DFT results

formula	system	theory	remark	result
polar o-Hf0.5Zr0.5O2 co-doped with cation-site Sc (3.12%) and anion-site H (1.56%)	stress-free, one quasi-random Zr16Hf15ScO63H cell	DFT-PBEsol	-	mean static permittivity (at fixed strain) 24.0; static permittivity along the long axis a (at fixed strain) 21.1; static permittivity along b (at fixed strain) 26.2; static permittivity along the polar axis c (at fixed strain) 24.9
1 Nb_Mg + 3 Li_Mg in 16-formula-unit rock-salt MgO	lowest arrangement found, stress-free, space group Fmm2, pseudocubic axes a ≤ b ≤ c, single domain at 0 K and fixed strain	r2SCAN+rVV10 with PBEsol's Born charges and ε∞	this method missed its lab check; r2SCAN+rVV10 misses the rise in permittivity seen in real (Be,Mg)O films	mean static permittivity 13.0; static permittivity along a 12.9; static permittivity along b 13.1; static permittivity along c 13.1
monoclinic (P21/c) HfO2 with Mg on 6.25% of the cation sites and Mo on 6.25% of the cation sites	stress-free, one quasi-random Hf28Mg2Mo2O64 cell	r2SCAN+rVV10	-	mean static permittivity (at fixed strain) 19.1; lowest principal static permittivity (at fixed strain) 15.3; middle principal static permittivity (at fixed strain) 20.2; highest principal static permittivity (at fixed strain) 21.7
monoclinic (P21/c) ZrO2 with Pr on 18.8% of the cation sites and compensating vacancies on 4.69% of the O sites	stress-free, one quasi-random Zr26Pr6O61 cell	DFT-r2SCAN	-	mean static permittivity (at fixed strain) 21.2; lowest principal static permittivity (at fixed strain) 18.6; middle principal static permittivity (at fixed strain) 21.7; highest principal static permittivity (at fixed strain) 23.5
perovskite-phase SrZrO3 with 2 gadolinium substituted for strontium and 1 strontium vacancy for every 8 formula units	lowest arrangement found, stress-free, space group Pm, pseudocubic axes a ≤ b ≤ c, single domain at 0 K and fixed strain	DFT-PBEsol	the same calculation in r2SCAN+rVV10 missed its lab check; the cell is polar, so this may be a frozen ferroelectric's response	mean static permittivity 30.1; static permittivity along a 32.5; static permittivity along b 29.6; static permittivity along c 28.2
Sr4Ti3O10 in the Ruddlesden-Popper structure	(001) film clamped to the lattice of LaNiO3, space group Cmce, the ideal Ruddlesden-Popper cell's axes a ≤ b, single domain at 0 K and fixed strain	r2SCAN+rVV10 with PBEsol's Born charges and ε∞	this method missed its lab check; the Ruddlesden-Popper cell can't hold tilts that may lower it	mean static permittivity 67.4; static permittivity normal to the film 53.5; static permittivity along a 74.4; static permittivity along b 74.4; static permittivity along c 53.5
perovskite BaTiO3 with 4 K for Ba and 4 Ta for Ti in 8 formula units	one quasi-random cell, stress-free, space group Cc, pseudocubic axes a ≤ b ≤ c, single domain at 0 K and fixed strain	r2SCAN+rVV10 with PBEsol's Born charges and ε∞	this method missed its lab check; the cell is polar, so this may be a frozen ferroelectric's response	mean static permittivity 79.7; static permittivity along a 104; static permittivity along b 67.3; static permittivity along c 67.3
TiO2 (anatase, 16 f.u.) with Ti partially replaced by 1 Al and 1 V	lowest arrangement found, stress-free, space group Pm, the ideal anatase cell's axes a ≤ b, single domain at 0 K and fixed strain	DFT-PBEsol	the same calculation in r2SCAN+rVV10 missed its lab check; the cell is polar, so this may be a frozen ferroelectric's response	mean static permittivity 50.8; static permittivity along a 68.4; static permittivity along b 52.0; static permittivity along c 32.1
tetragonal (P42/nmc) ZrO2 with Ga on 12.5% of the cation sites and compensating vacancies on 3.12% of the O sites	clamped to the polar phase's (111) plane at 0% biaxial strain, in its own lowest orientation, one quasi-random Zr28Ga4O62 cell	DFT (LDA)	the same calculation in r2SCAN+rVV10 missed its lab check; the tetragonal cell is distorted, and is tetragonal only on average	mean static permittivity (at fixed strain) 32.7; static permittivity normal to the film (at fixed strain, with its fourfold axis at about 55° to the film's normal) 38.2; lowest principal static permittivity (at fixed strain) 26.7; middle principal static permittivity (at fixed strain) 32.1; highest principal static permittivity (at fixed strain) 39.3
polar orthorhombic (Pca21) HfO2 with La on 12.5% of the cation sites and compensating vacancies on 3.12% of the O sites, with the dopants filling adjacent cation planes in turn, normal to the polar phase's b axis	stress-free, Hf28La4O62 cell	DFT-PBEsol	-	mean static permittivity (at fixed strain) 24.7; static permittivity along the long axis a (at fixed strain) 22.2; static permittivity along b (at fixed strain) 24.7; static permittivity along the polar axis c (at fixed strain) 27.1
monoclinic P21/c Hf0.75Zr0.25O2 doped with 3.12% Ti on the cation sites	stress-free, one quasi-random Hf23Zr8TiO64 cell	r2SCAN+rVV10	-	mean static permittivity (at fixed strain) 18.5; lowest principal static permittivity (at fixed strain) 15.0; middle principal static permittivity (at fixed strain) 19.4; highest principal static permittivity (at fixed strain) 21.3
Pca21-phase Hf0.5Zr0.5O2 with strontium on 3.12% of its cation sites, 1.56% of its O sites vacant to compensate and a further 3.12% vacant without compensation	stress-free, one quasi-random Zr16Hf15SrO61 cell	DFT-HSE06	not checked against measurements	mean static permittivity (at fixed strain) 24.1; mean optical permittivity 4.84; static permittivity along the long axis a (at fixed strain) 21.7; static permittivity along b (at fixed strain) 25.0; static permittivity along the polar axis c (at fixed strain) 25.6
tetragonal (P42/nmc) HfO2 co-doped with Y on 12.5% and Ge on 6.25% of the cation sites, with compensating vacancies on 3.12% of the O sites	stress-free, one quasi-random Hf26Y4Ge2O62 cell	DFT-PBEsol	the same calculation in r2SCAN+rVV10 missed its lab check; the tetragonal cell is distorted, and is tetragonal only on average	mean static permittivity (at fixed strain) 33.0; lowest principal static permittivity (at fixed strain) 27.9; middle principal static permittivity (at fixed strain) 34.5; highest principal static permittivity (at fixed strain) 36.7
HfO2 with the monoclinic P21/c structure and dual cation substitution by Mg (6.25%) and Nb (12.5%)	stress-free, one quasi-random Hf26Nb4Mg2O64 cell	DFT-r2SCAN	-	mean static permittivity (at fixed strain) 19.1; lowest principal static permittivity (at fixed strain) 15.7; middle principal static permittivity (at fixed strain) 19.9; highest principal static permittivity (at fixed strain) 21.9
Pca2₁ ZrO2 with Sr on 6.25% and Ta on 12.5% of the cation sites	stress-free, one quasi-random Zr26Ta4Sr2O64 cell	DFT-HSE06	-	mean static permittivity (at fixed strain) 29.3; static permittivity along the long axis a (at fixed strain) 22.1; static permittivity along b (at fixed strain) 33.2; static permittivity along the polar axis c (at fixed strain) 32.6
rock-salt SrO with 4 Be for Sr in 16 formula units	one quasi-random cell, stress-free, space group P1, pseudocubic axes a ≤ b ≤ c, single domain at 0 K and fixed strain	r2SCAN+rVV10 with PBEsol's Born charges and ε∞	this method missed its lab check	mean static permittivity 11.8; static permittivity along a 10.6; static permittivity along b 12.5; static permittivity along c 12.3